| Formula | Case | Theory | Remark | Result |
|---|---|---|---|---|
| hydroxyl-covered wurtzite-type ZnO(0001) bearing 5.6 bridge-bonded OH groups per square nanometer | surface Zn atom (bonded to 4 O; 1.3 Å below the adsorbate-free surface's top heavy atom; one of 3 alike) beside reacted GaMe3 (split into C2H6Ga (on O) and CH3 (on Zn)), surface coverage 0.92 nm⁻² | r²SCAN ΔSCF on r²SCAN+rVV10 geometries | its lab check passed, but had no case like this; the slab has an unscreened polarization field; other products may be lower | Zn 2p3/2 XPS shift due to final-state effects, measured from the substrate's own peak 0.18 eV |
| gas-phase abstraction Ru(EtCp)2 + OH → Ru(cyclo[C(CH2CH2)CHCHCHCH])(EtCp) + H2O | - | PW6B95-D3(BJ)//ωB97X-D3(BJ) | the same calculation in ωB97M-V missed its lab check on activation energies | activation enthalpy at 298 K relative to the separated reactants on the doublet surface -18.3 kJ/mol |